* TiZr₂Ba₃O₉ [P3̄m1, No. 164]: DFT (r2SCAN) Ti–O nearest-neighbor distance 1.99 Å, Zr–O nearest-neighbor distance 2.09 Å, Ba–O nearest-neighbor distance 2.90 Å
* BaSrAs6 [Cm]: r2SCAN+rVV10 shortest As–As distance 2.44 Å, Sr–As nearest-neighbor distance 3.16 Å, Ba–As nearest-neighbor distance 3.22 Å
* Sc₂TeSe₂ [Immm, No. 71]: r2SCAN+rVV10 Sc–Se nearest-neighbor distance 2.69 Å, Sc–Te nearest-neighbor distance 2.90 Å
* Na10Be4Si4O17 [P-43m]: DFT (r2SCAN) Si–O nearest-neighbor distance 1.59 Å, Be–O nearest-neighbor distance 1.63 Å, Na–O nearest-neighbor distance 2.27 Å
* Cu₂EuSb₂ [P4/nmm, No. 129]: DFT (r2SCAN) Cu–Sb nearest-neighbor distance 2.53 Å, Eu–Cu nearest-neighbor distance 3.39 Å
* 1:2 ordered perovskite barium calcium tantalate: DFT (r2SCAN) Ta–O nearest-neighbor distance 1.91 Å, Ca–O nearest-neighbor distance 2.27 Å, Ba–O nearest-neighbor distance 2.92 Å
* FeP2O7 [P21/m]: r2SCAN+U P–O nearest-neighbor distance 1.50 Å, Fe–O nearest-neighbor distance 1.98 Å
* PdP3O9 [P-1]: DFT (r2SCAN) P–O nearest-neighbor distance 1.48 Å, Pd–O nearest-neighbor distance 2.00 Å
* barium manganese tantalate [P3̄m1, No. 164]: r2SCAN+U Ta–O nearest-neighbor distance 1.92 Å, Mn–O nearest-neighbor distance 2.18 Å, Ba–O nearest-neighbor distance 2.89 Å
* elpasolite-type N₂H₈NaGaF₆: DFT (r2SCAN) N–H nearest-neighbor distance 1.02 Å, Ga–F nearest-neighbor distance 1.90 Å, Na–F nearest-neighbor distance 2.34 Å
* Sc₂SiS [R3̄m, No. 166]: DFT (r2SCAN) Sc–S nearest-neighbor distance 2.68 Å, Sc–Si nearest-neighbor distance 2.68 Å
* Sr3Y(BO3)3 [R-3]: DFT (r2SCAN) B–O nearest-neighbor distance 1.36 Å, Y–O nearest-neighbor distance 2.22 Å, Sr–O nearest-neighbor distance 2.47 Å